First-principles data

## a-InGaZnO4 at a low density of 5.24 g/cm³, Zn atom (bonded to 4 O at 1.92 to 2.03 Å), no defects, quench #3
LAK on r²SCAN geometries results
remark: such values missed their lab check; a learned potential made the glass; the sign means little, as η is near 1
⁶⁷Zn NQCC (C_Q): 22.1 MHz